DFT results

We ran r2SCAN on SnTaV3O12 (space group R3c) and found that its main component V_zz of the EFG tensor at Sn is 0.62 ×10²¹ V/m², its asymmetry parameter η of the Sn EFG tensor is 0.00, its main component V_zz of the EFG tensor at Ta is 3.50 ×10²¹ V/m², its asymmetry parameter η of the Ta EFG tensor is 0.00, its size of the Ta NMR quadrupolar coupling C_Q is 268 MHz and its max. NQR freq. (Ta) is 57.5 MHz. When URuSb2 (space group P4/nmm) is calculated with r2SCAN, the U 6d contribution to N(E_F) in states per eV per U atom is 0.37, the U 5f contribution to N(E_F) in states per eV per U atom is 1.26, the Ru 4d contribution to N(E_F) in states per eV per Ru atom is 0.52, the Sb 5s contribution to N(E_F) in states per eV per Sb atom is 0.019 and the Sb 5p contribution to N(E_F) in states per eV per Sb atom is 0.23. When Y3Mg3PdCuZn (space group P-6) is calculated with r2SCAN, the average Y Bader charge is 1.52 e, the average Mg Bader charge is 1.25 e, the average Pd Bader charge is -2.84 e, the average Cu Bader charge is -3.07 e and the average Zn Bader charge is -2.39 e. When Hf3Ag5 (space group P4/mmm) is calculated with r2SCAN, the average volume of hafnium atoms by Bader partitioning is 19.9 Å^3 and the average volume of silver atoms by Bader partitioning is 18.5 Å^3. When BaAg2Si2 (space group P4/nmm) is calculated with r2SCAN, the Ba 5p orbital occupancy per atom is 6.0, the occupied Ba 5p band center relative to the Fermi level is -13.17 eV, the Ag 4d orbital occupancy per atom is 9.7, the occupied Ag 4d band center relative to the Fermi level is -5.24 eV, the Si 3p orbital occupancy per atom is 3.3 and the occupied Si 3p band center relative to the Fermi level is -2.44 eV. When ScCo4Sn6 (space group I-42m) is calculated with r2SCAN, the E_f is -0.08 eV per atom. We ran r2SCAN on AgZn (space group Cmcm) and found that its Ag 4d contribution to N(E_F) in states per eV per Ag atom is 0.038 and its Zn 3d contribution to N(E_F) in states per eV per Zn atom is 0.004. When SrMnSn (space group P4/nmm) is calculated with r2SCAN with spin–orbit coupling, the magnetocrystalline anisotropy K is 0.53 MJ/m³ and the magnetic anisotropy energy (MAE) is 0.28 meV per magnetic atom. When Cs2RbGa9 (space group I-4m2) is calculated with r2SCAN shifted to the HSE06 gap, the real part of the refractive index at 589 nm with the electric field perpendicular to c is 4.18 and the c-axis refractive index at 589 nm is 5.53. We ran r2SCAN on MgAu5Zn6 (space group Immm) and found that its free-carrier plasma energy without interband screening is 7.13 eV, its minimum unscreened ħω_p over polarizations is 6.99 eV, its ħω of the lowest plasmon is 11.22 eV, its plasmonic figure of merit −ε′/ε″ at 633 nm is 1.1, its solar absorptance α_s (opaque) is 20 % and its luminous transmittance T_lum for a 10 nm thin film is 23 %. We ran r2SCAN+U+rVV10 on TlAgFeBr4 (space group I-4) and found that its electron mass m* in the basal (ab) plane is 42 m₀ and its conduction-band effective mass along c is 42 m₀. When Sc2ZrCo4Ge4 (space group Immm) is calculated with r2SCAN, the plasma energy is 1.53 eV, the Fermi-surface rms average of v_F is 1.60 ×10⁵ m/s, the product of resistivity and mean free path is 36.5 ×10⁻¹⁶ Ω m², the lowest plasma frequency ω_p is 1.43 eV, the max. plasma freq. is 1.69 eV and the resistivity–mean free path product along the best axis is 31.2 ×10⁻¹⁶ Ω m². When Y2Te3 (space group P2_1/m) is calculated with r2SCAN+rVV10, the electron effective mass is 0.64 m₀. When La8PtSe4S3 (space group R-3m) is calculated with r2SCAN+rVV10, the N(E_F) is 0.52 per eV per atom. We ran r2SCAN on MgZr2Ir9 (space group P4/mmm) and found that its size of the Zr NMR quadrupolar coupling C_Q is 2.20 MHz and its max. NQR freq. (Zr) is 0.660 MHz. When WNi2 (space group Immm) is calculated with r2SCAN, the plasma energy is 5.32 eV, the Fermi-surface rms average of v_F is 4.70 ×10⁵ m/s, the product of resistivity and mean free path is 9.07 ×10⁻¹⁶ Ω m², the lowest plasma frequency ω_p is 3.69 eV, the max. plasma freq. is 6.98 eV and the resistivity–mean free path product along the best axis is 5.77 ×10⁻¹⁶ Ω m². We ran r2SCAN on Ti3Si (space group Cmcm) and found that its elastic shear modulus is 61.2 GPa, its modulus of elasticity in tension is 160 GPa, its Poisson's ratio (μ) is 0.31, its theoretical density is 4.58 g/cm^3, its hydrostatic bulk modulus is 137 GPa and its Ranganathan–Ostoja-Starzewski anisotropy index is 1.1. We ran r2SCAN+U on CdFeF5 (space group C2/c) and found that its effective mass of holes normal to the (100) plane is 0.78 m₀, its m*_h,b is 3.2 m₀ and its hole effective mass along [001] is 9.2 m₀. When La4Se5S (space group Immm) is calculated with r2SCAN+rVV10, the main component V_zz of the EFG tensor at S is -1.58 ×10²¹ V/m², the asymmetry parameter η of the S EFG tensor is 0.42, the size of the S NMR quadrupolar coupling C_Q is 2.66 MHz and the max. NQR freq. (S) is 1.37 MHz. When C15H9NO4S (space group P-1) is calculated with r2SCAN+rVV10, the average volume of carbon atoms by Bader partitioning is 9.7 Å^3, the average volume of hydrogen atoms by Bader partitioning is 5.2 Å^3, the average volume of oxygen atoms by Bader partitioning is 17.7 Å^3, the average volume of nitrogen atoms by Bader partitioning is 12.8 Å^3 and the average volume of sulfur atoms by Bader partitioning is 25.4 Å^3. When K2FeF5·H2O (space group C2/c) is calculated with r2SCAN+U, the energy separation to the next valence band of the same spin is 0.26 eV. When Y2Rh5SiB2 (space group P4/mbm) is calculated with r2SCAN, the E_f is -0.87 eV per atom. When C12H16N3O2 (space group C2/c) is calculated with r2SCAN+rVV10, the C 2p orbital occupancy per atom is 2.8, the carbon 2p band centre (filled states only, valence band top at zero) is -5.83 eV, the H 1s orbital occupancy per atom is 0.6, the hydrogen 1s band centre (filled states only, valence band top at zero) is -5.90 eV, the O 2p orbital occupancy per atom is 4.5 and the oxygen 2p band centre (filled states only, valence band top at zero) is -4.01 eV. When C13H7Cl3O3 (space group P-1) is calculated with HSE06, the theoretical band-gap energy is 3.12 eV. We ran r2SCAN on LaHfNi2 (space group P4/mmm) and found that its size of the Hf NMR quadrupolar coupling C_Q is 1665 MHz, its max. NQR freq. (Hf) is 357 MHz, its main component V_zz of the EFG tensor at Ni is -3.60 ×10²¹ V/m², its asymmetry parameter η of the Ni EFG tensor is 0.00, its size of the Ni NMR quadrupolar coupling C_Q is 14.1 MHz and its max. NQR freq. (Ni) is 7.05 MHz. We ran r2SCAN shifted to the HSE06 gap on Bi2O3 (space group P-3m1) and found that its theoretical excess of the optical onset over the energy gap is 0.46 eV, its E_onset (direct absorption, α = 10/μm) is 3.11 eV, its absorption coefficient at 589 nm from direct transitions is 0.00 per μm and its theoretical maximum power conversion efficiency of a 0.5 μm thick solar cell from direct absorption is 10.5 %. When SrLaNi2As2 (space group P-3m1) is calculated with r2SCAN, the occupied As 4s band center relative to the Fermi level is -10.99 eV, the As 4p orbital occupancy per atom is 4.2 and the occupied As 4p band center relative to the Fermi level is -3.09 eV. We ran r2SCAN on YMg3 (space group Pm-3m) and found that its average Y Bader charge is 0.96 e and its average Mg Bader charge is -0.32 e. When Rb2CoI5 (space group I4mm) is calculated with r2SCAN+U+rVV10, the saturation magnetic polarisation J_s is 0.070 T and the spin polarization P at the Fermi energy is 99 %. We ran r2SCAN on TiSnO4 (space group Cmmm) and found that its elastic shear modulus is 109 GPa, its modulus of elasticity in tension is 280 GPa, its Poisson's ratio (μ) is 0.29, its theoretical density is 5.67 g/cm^3, its hydrostatic bulk modulus is 217 GPa and its Ranganathan–Ostoja-Starzewski anisotropy index is 1.7. When CeY2NpO8 (space group Pmmm) is calculated with r2SCAN+U, the energy above the convex hull is 17 meV/atom and the theoretical density is 7.44 g/cm^3. We ran HSE06 on FeSbO2F2 (space group C2/c) and found that its theoretical band-gap energy is 2.33 eV.